monoclinic SrPbZr3O8 [Cm, No. 8]
functional: MACE-MPA-0 (machine-learned potential)
formation enthalpy: -3.09 eV/atom

tetragonal Ni3Pt5Si4 [I-42m, No. 121], ordered I-42m structure with 75% unlike-atom pairs
functional: optPBE-vdW
formation enthalpy: -0.55 eV/atom

orthorhombic Mo4IrPt2Ni [Amm2, No. 38]
functional: TPSS
remark: doubtful: it includes the strain energy of another functional's geometry
formation enthalpy: -0.11 eV/atom

Ba4TaNbO9 [P3c1]
functional: DFT (r2SCAN)
formation enthalpy: -3.15 eV/atom

rhombohedral ordered Ga0.2Sc0.8N [R-3m, No. 166]
functional: DFT (r2SCAN)
formation enthalpy: -1.80 eV/atom

monoclinic Mg2Cd2HgTe5 [Cm, No. 8]
functional: vdW-DF3-opt1
remark: doubtful: it includes the strain energy of another functional's geometry
formation enthalpy: -0.51 eV/atom

tetragonal LaRhPtSi2 [P4/nmm, No. 129]
functional: SevenNet-l3i5 (machine-learned potential)
formation enthalpy: -1.13 eV/atom

tetragonal Rh4CuAl5 [P4/mmm, No. 123]
functional: MACE-MPA-0 (machine-learned potential)
formation enthalpy: -0.92 eV/atom

tetragonal WNi2Si2 [I4/mmm, No. 139]
functional: RPA@r2SCAN
formation enthalpy: -0.11 eV/atom

cubic ZrAu2Al [Fm-3m, No. 225]
functional: hybrid DFT (HSE06)
formation enthalpy: -0.59 eV/atom

rhombohedral Mg2Cd3S3Se2 [R3m, No. 160]
functional: hybrid DFT (HSE06)
formation enthalpy: -1.04 eV/atom

HfSn3O8 [C2/m]
functional: AM05
remark: doubtful: it includes the strain energy of another functional's geometry
formation enthalpy: -2.15 eV/atom